First-principles data

gaseous InMe2(OtBu), name: (tert-butoxo)dimethylindium
functional: r2SCAN-D4//ωB97X-D3(BJ)
remark: not checked against measurements; an electronic state is unsure
IE_v: 8.42 eV